Compound; Symmetry; System; Method; Remark; Result
MoP; P-6m2; free-standing 0.8 nm thick (0001) film, 5 atomic layers, both faces Mo-terminated, with 5.5 H atoms/nm² adsorbed in an ordered layer on the top face, 300 K, current along [11-20]; r2SCAN; "not checked against measurements; magnetic here, unlike the bulk, perhaps spuriously; functionals differ widely on its moments"; "ballistic conductance per unit width for a Fermi level shift of -0.2 eV 7.30 G₀/nm; ballistic conductance per unit width for a Fermi level shift of -0.1 eV 5.73 G₀/nm; ballistic conductance per unit width for a Fermi level shift of +0.1 eV 5.82 G₀/nm; ballistic conductance per unit width for a Fermi level shift of +0.2 eV 5.11 G₀/nm"
Ir; Fm-3m, No. 225; freestanding 1.36 nm (110) film, 10 atomic layers, 300 K, current along [1-10]; PBEsol + non-self-consistent spin-orbit coupling on rescaled r2SCAN geometries; not checked against measurements; "ballistic conductance per unit width for a Fermi level shift of -0.2 eV 23.0 G₀/nm; ballistic conductance per unit width for a Fermi level shift of -0.1 eV 24.4 G₀/nm; ballistic conductance per unit width for a Fermi level shift of +0.1 eV 23.9 G₀/nm; ballistic conductance per unit width for a Fermi level shift of +0.2 eV 23.7 G₀/nm"
NiAl; Pm-3m, No. 221; freestanding 3.04 nm (110) film, 15 atomic layers, with 8.6 N atoms/nm² adsorbed in an ordered layer on the top face, 300 K, current along [001]; r2SCAN; "not checked against measurements; the adsorbed layer is unstable against desorbing as molecules"; "ballistic conductance per unit width for a Fermi level shift of -0.2 eV 32.9 G₀/nm; ballistic conductance per unit width for a Fermi level shift of -0.1 eV 32.8 G₀/nm; ballistic conductance per unit width for a Fermi level shift of +0.1 eV 30.6 G₀/nm; ballistic conductance per unit width for a Fermi level shift of +0.2 eV 29.4 G₀/nm"
Rh; Fm-3m, No. 225; freestanding 0.19 nm (100) film, 1 atomic layer, 300 K, current along [011]; PBEsol on rescaled r2SCAN geometries; not checked against measurements; "Sharvin conductance per unit width 6.69 G₀/nm; specific ballistic conductance Gb/A 2.74 ×10¹⁵ S/m²; (G_bal/A)/(G_bal/A)_bulk 1.18; σ/σ_bulk (same constant τ) 1.12; relative contribution of the majority spin channel to the total ballistic conductance 37 %"